monoclinic Al2SnI8 (C2/m) | r²SCAN+rVV10 | calculated density 4.25 g cm⁻³ | decomposition energy ΔE_d (compound minus competing phases) 11 meV atom⁻¹ | cohesive energy 2.74 eV per atom
scheelite-type LaAsO4 | r²SCAN | calculated density 5.77 g cm⁻³ | decomposition energy ΔE_d (compound minus competing phases) 8 meV atom⁻¹ | cohesive energy 5.60 eV per atom
Y2RhGa (Fm-3m) | r²SCAN+rVV10 | calculated density 6.87 g cm⁻³ | decomposition energy ΔE_d (compound minus competing phases) 97 meV atom⁻¹ | cohesive energy 5.11 eV per atom | density of states at the Fermi level 0.49 per eV per atom
L12 Pt3In (Pm-3m) | r²SCAN | calculated density 17.97 g cm⁻³ | decomposition energy ΔE_d (compound minus competing phases) -38 meV atom⁻¹ | cohesive energy 5.29 eV per atom | density of states at the Fermi level 0.78 per eV per atom; vs experiment: density 18.33 g/cm³ (yixunite, given as specific gravity)
monoclinic Co7Al3 (C2/m) | r²SCAN | calculated density 7.17 g cm⁻³ | decomposition energy ΔE_d (compound minus competing phases) 34 meV atom⁻¹ | cohesive energy 4.67 eV per atom | density of states at the Fermi level 0.51 per eV per atom
triclinic La12Mn3Al4Se28 (P1) | r²SCAN | calculated density 5.53 g cm⁻³ | decomposition energy ΔE_d (compound minus competing phases) 10 meV atom⁻¹ | cohesive energy 4.89 eV per atom
tetragonal ZrTi2Co (P4/mmm) | r²SCAN | calculated density 6.15 g cm⁻³ | decomposition energy ΔE_d (compound minus competing phases) 65 meV atom⁻¹ | cohesive energy 5.09 eV per atom | density of states at the Fermi level 0.91 per eV per atom
tetragonal BaPdSb2 (P4/nmm) | r²SCAN+rVV10 | calculated density 6.85 g cm⁻³ | decomposition energy ΔE_d (compound minus competing phases) 108 meV atom⁻¹ | cohesive energy 3.85 eV per atom | density of states at the Fermi level 0.58 per eV per atom
half-Heusler TiNiSn | r²SCAN+rVV10 | calculated density 7.34 g cm⁻³ | decomposition energy ΔE_d (compound minus competing phases) -135 meV atom⁻¹ | cohesive energy 5.03 eV per atom; vs experiment: density 7.14 g/cm³ (AgAsMg type, powder, X-ray density)
C5H7ON3S·3H2O (P-1) | r²SCAN+rVV10 | calculated density 1.53 g cm⁻³ | decomposition energy ΔE_d (compound minus competing phases) 96 meV atom⁻¹ | cohesive energy 4.29 eV per atom
orthorhombic LiAg3O2 (Ibam) | r²SCAN | calculated density 7.18 g cm⁻³ | decomposition energy ΔE_d (compound minus competing phases) -26 meV atom⁻¹ | cohesive energy 3.31 eV per atom; vs experiment: density 7.04 g/cm³
triclinic Li6Mn2O7 (P-1) | r²SCAN | calculated density 3.41 g cm⁻³ | decomposition energy ΔE_d (compound minus competing phases) 29 meV atom⁻¹ | cohesive energy 4.56 eV per atom
tetragonal KBa8Ag7Te8F8 (I-4m2) | r²SCAN+rVV10 | calculated density 6.28 g cm⁻³ | decomposition energy ΔE_d (compound minus competing phases) 33 meV atom⁻¹ | cohesive energy 4.33 eV per atom
trigonal BaV2N4 (P-31m) | r²SCAN | calculated density 4.47 g cm⁻³ | decomposition energy ΔE_d (compound minus competing phases) -53 meV atom⁻¹ | cohesive energy 5.55 eV per atom
orthorhombic ThCu2As2 (Pnma) | r²SCAN | calculated density 9.00 g cm⁻³ | decomposition energy ΔE_d (compound minus competing phases) -11 meV atom⁻¹ | cohesive energy 4.66 eV per atom | density of states at the Fermi level 0.08 per eV per atom
Ca2Pd2Sn (C2/c) | r²SCAN | calculated density 5.98 g cm⁻³ | decomposition energy ΔE_d (compound minus competing phases) -9 meV atom⁻¹ | cohesive energy 3.94 eV per atom | density of states at the Fermi level 0.63 per eV per atom